Al4PAs2Sb (R3m) | PET-MAD-S 1.6 (machine-learned potential) | c44 33.56 GPa | VRH Poisson's ratio 0.263 | empirical Vickers hardness estimate 5.553 GPa | isotropic aggregate V_P 5.656 km/s | speed of sound (shear waves, polycrystal) 3.208 km/s | Debye temperature from elastic constants 369.0 K
ZrNiZnAl (P-3m1, #164) | PET-OMat-S (machine-learned potential) | c44 64.71 GPa | VRH Poisson's ratio 0.284 | isotropic aggregate V_P 5.558 km/s | speed of sound (shear waves, polycrystal) 3.053 km/s | Debye temperature from elastic constants 403.2 K